Calculated properties

Calculations on a neutral Zr-site vacancy (site 1 of 2) in hexagonal Zr<sub>4</sub>AsN<sub>2</sub>S (P-6m2) (32-atom simulation cell) with r2SCAN+SOC yield an average DOS within approximately ±0.4 eV of the Fermi level of 0.273 states/eV per atom.
Calculations on a neutral C interstitial in Ru2CuAl3 (P4/nmm) (24-atom cell, from the pure elements) with DFT (r2SCAN) yield a ΔE<sub>f</sub> of 3.35 eV.
With PET-OMat-S (machine-learned potential), we obtain for rhombohedral Fe<sub>6</sub>Co (R-3m) a G<sub>H</sub> of 85.82 GPa, a modulus of elasticity (Hill average) of 216.5 GPa, an elastic tensor component C<sub>11</sub> of 278.9 GPa, an elastic tensor component C<sub>12</sub> of 95.50 GPa, an elastic tensor component C<sub>13</sub> of 79.14 GPa and an elastic tensor component C<sub>33</sub> of 293.6 GPa.
Calculations on Te substituting for Cu in LaCuO3 (R-3c) (1 in 8) with r2SCAN+SOC (remark: doubtful: it includes the strain energy of another functional's geometry) yield an energy of substitution of -2.32 eV.